First-principles data

- parallel-aligned GaS homobilayer halfway along the AbbA BccB to AbbA CaaC switching pathway, -4% in-plane biaxial strain, sites labeled bottom to top, uppercase for anions and lowercase for cations: optB86b-vdW (remark: not checked against measurements) stacking energy relative to AbbA BccB 10.83 meV per unit cell, interlayer distance between facing atomic planes 3.266 Å
- a bilayer of GaSe-type GaInTe2 (Te-Ga-In-Te from the bottom) midway between AbbA BccB and AbbA CaaC stacking, sites lettered from the bottom, anions in capitals: r²SCAN+rVV10 (remark: not checked against measurements) stacking energy relative to AbbA BccB 21.46 meV per unit cell, interlayer distance between facing atomic planes 3.616 Å, electrostatic potential jump from the vacuum below to the vacuum above -233.1 mV
- bilayer of GaSe-type In2SSe (Se-In-In-S from the bottom) on GaSe-type In2SSe (S-In-In-Se from the bottom) in AbbA AbbA stacking, bottom-up stacking notation, uppercase anions: DFT (LDA) (remark: not checked against measurements) stacking energy relative to AbbA BccB 74.01 meV per unit cell, interlayer distance between facing atomic planes 3.677 Å
- a parallel bilayer of GaSe-type AlSe midway between AbbA BccB and AbbA CaaC stacking, sites lettered from the bottom, anions in capitals: DFT (LDA) (remark: not checked against measurements) stacking energy relative to AbbA BccB 12.21 meV per unit cell, interlayer distance between facing atomic planes 3.298 Å